Compound, Case, Theory, Remark, Switching barrier [meV per 5-atom cell]
an α-In2Se3-type monolayer of In2S3, "at +4% biaxial strain, uniform polarization reversal at fixed lattice", DFT-PBEsol, not checked against measurements, 81.47
Ga2Se3 monolayer (α-In2Se3 prototype), "biaxially strained by -2%, homogeneous polarization reversal with the lattice clamped", DFT (LDA), "not checked against measurements; the gap closes away from the polar form, so it's sensitive to the k-mesh", 80.61
an α-In2Se3-type monolayer of Ga2S3, "at -1% biaxial strain, uniform polarization reversal at fixed lattice", r2SCAN+rVV10, not checked against measurements, 110.14
ML α-In2Se3, "biaxially strained by -1%, homogeneous polarization reversal with the lattice clamped", HSE06 on r2SCAN+rVV10 geometries, not checked against measurements; not at this method's own saddle, 50.80